DFT results

r2SCAN meta-GGA run on (110) ZrRuIrAl surface in F-43m, 6.6 Å slab finished: E_surf = 2.4 J m-2
GGA-PBEsol run on Pb2Sn2SSe3 in P4mm (remark: without LO-TO splitting) finished: maximum zone-center phonon frequency (no LO-TO splitting) = 165 1/cm
DFT-LDA run on (100) Au3Cu surface in I4/mmm, 7.9 Å slab (remark: doubtful: it includes the strain energy of another functional's geometry) finished: E_surf = 1.8 J m-2
WC run on Zr3AlC in Cmcm, Hf_Zr (15-fold site), substituted fraction x = 1/18 (remark: doubtful: it includes the strain energy of another functional's geometry) finished: substitutional energy = 0.0 eV
TASK run on SrV2O5 in P21/m, Va_O (q = 0) (next to 1 V), 32-atom supercell finished: M_tot per cell = 2 Bohr magnetons, highest spin moment of any atom = 2.404 Bohr magnetons
r²SCAN+D3(BJ) run on TiMo3S6Se2 in Pm, neutral Mo vacancy (site 3 of 3), 24-atom cell (remark: doubtful: the cell, or its vacuum, may be too small for this result) finished: mean radial displacement of the defect's first coordination shell (positive outward) = 0.071 angstrom, maximum host-atom displacement = 0.550 angstrom
MACE-MPA-0 (machine-learned potential) run on Gd2Ni8SiGe in Immm finished: polycrystalline shear wave velocity = 2.775 km/s, Debye temperature from elastic wave velocities = 382.8 K
HSE06 hybrid DFT run on RbSb in P21/c finished: theoretical energy band gap = 1.2 eV; vs experiment: RbSb (phase not stated): band gap 0.88 eV
r2SCAN meta-GGA run on YbAg2Si2 in I4/mmm, Pb_Ag, substituted fraction x = 1/10 (remark: doubtful: the average over energy may be far from the value at the Fermi level itself, and can even change the other way) finished: density of states N(E) averaged over approximately E_F ± 0.4 eV = 2.240 states/eV per atom
r2SCAN meta-GGA run on FrNa2SbS4 in I-42m, P substituting for Sb, 1 in 4 finished: substitutional energy = -0.6 eV
LAK run on PtNi3Ge4 in Pm finished: density of states N(E) averaged over approximately E_F ± 0.4 eV = 0.305 states/eV per atom
EAM (force field) run on Co2PdNi4 in R3m (remark: without LO-TO splitting) finished: maximum zone-center phonon frequency (no LO-TO splitting) = 308 1/cm
DFT-LDA run on In3PAs2 in P63mc, v_As (q = 0) (site 1 of 2), 36-atom supercell finished: theoretical ε(lowest unoccupied) − ε(highest occupied) = 0.000 eV
PET-MAD-S 1.6 (machine-learned potential) run on (11-20) InBP2 surface in R3m, 3.6 Å slab finished: E_surf = 0.2 J m-2
GGA-PBEsol run on Sc4GeTe4 in C2/m, Bi_Te (4-fold site), substituted fraction x = 1/24 finished: substitutional energy = 1.9 eV
r²SCAN+rVV10 run on PtAu4 in I4/m, neutral Au vacancy, 30-atom cell finished: density of states N(E) averaged over approximately E_F ± 0.4 eV = 0.345 states/eV per atom